According to r2SCAN meta-GGA, an Al atom occupying a Si lattice site (Al_Si) in alpha-quartz silicon(IV) oxide (#154) (M_tot = 2 μ_B at q = +1, M_tot = 1 μ_B at q = 0) (remark: one charge would lose its carrier to a band; depends on the cell's size; such energies were too low in their lab check) has a vertical optical emission energy, conduction band to defect, charge +1 before capture of 6.39 eV and a vertical hole photoionization energy of the defect in charge state +1 of 0.22 eV.
At the HSE06-D3(BJ)//r2SCAN+rVV10 level, the ligand transfer F* + SiCl2(CH3)2 → Cl* + SiFCl(CH3)2, which hands Cl to a top Ti atom (originally bonded to 4 O and 2 F) on fluorinated anatase TiO2(101), with 10.3 F per nm² (1.16 nm² cell) (remark: not checked against measurements) shows an adsorption energy of the unreacted molecule (negative = exothermic) of -0.48 eV, a ΔEr from isolated reactants to desorbed products of -0.28 eV and a reaction energy to the adsorbed products, referenced to the separated reactants, excluding desorption of 0.11 eV.